Simulation summary

BaSiSe3 in C2/m / HSE06 / formation energy -1.3 eV/atom
Mg2NiSi in P63/mmc / PBEsol / formation energy -0.3 eV/atom